First-principles data

CoCdZn4O6 in R3
functional: CHGNet 0.3.0 (machine-learned potential)
remark: without LO-TO splitting
maximum zone-center phonon frequency (no LO-TO splitting): 491 cm^-1

orthorhombic La$_{2}$NiSi$_{6}$ in Amm2, orthorhombic
functional: PET-OMat-S (machine-learned potential)
remark: without LO-TO splitting
maximum zone-center phonon frequency (no LO-TO splitting): 443 cm^-1

hexagonal ZrSeTe in P6$_{3}$mc, hexagonal
functional: PBE+D3(BJ)
remark: without LO-TO splitting
maximum zone-center phonon frequency (no LO-TO splitting): 244 cm^-1

monoclinic ordered PtGe$_{0.25}$Si$_{0.75}$ in Cm, monoclinic
functional: PET-OMat-S (machine-learned potential)
remark: without LO-TO splitting
maximum zone-center phonon frequency (no LO-TO splitting): 395 cm^-1

tetragonal Rb$_{2}$CaH$_{4}$ in I4/mmm, tetragonal, -3% biaxial strain in the (110) plane, other dimensions held
functional: r²SCAN
remark: without LO-TO splitting
maximum zone-center phonon frequency (no LO-TO splitting): 1248 cm^-1

HfTiTe4 in Cmmm
functional: MACE-MPA-0 (machine-learned potential)
remark: without LO-TO splitting
maximum zone-center phonon frequency (no LO-TO splitting): 201 cm^-1

cubic SrPbZrTiO$_{6}$ in F$\bar{4}$3m, cubic
functional: PET-OMat-S (machine-learned potential)
remark: without LO-TO splitting
maximum zone-center phonon frequency (no LO-TO splitting): 805 cm^-1

trigonal HfSnSSe$_{3}$ in P3m1, trigonal
functional: PBE+D3(BJ)
remark: without LO-TO splitting
maximum zone-center phonon frequency (no LO-TO splitting): 320 cm^-1

cubic Ta$_{2}$MoHg in Fm$\bar{3}$m, cubic
functional: r²SCAN
remark: without LO-TO splitting
maximum zone-center phonon frequency (no LO-TO splitting): 197 cm^-1

tetragonal WCrO$_{6}$ in P4mm, tetragonal
functional: PET-OMat-S (machine-learned potential)
remark: doubtful: it relaxed to a cell whose proportions differ from the given one's by over 8%; without LO-TO splitting
maximum zone-center phonon frequency (no LO-TO splitting): 982 cm^-1

trigonal PbSi$_{7}$C$_{8}$ in P3m1, trigonal
functional: PET-OMat-S (machine-learned potential)
remark: without LO-TO splitting
maximum zone-center phonon frequency (no LO-TO splitting): 897 cm^-1

rhombohedral Cr$_{3}$NiO$_{6}$ in R3, rhombohedral
functional: CHGNet 0.3.0 (machine-learned potential)
remark: not the ground state; without LO-TO splitting
maximum zone-center phonon frequency (no LO-TO splitting): 428 cm^-1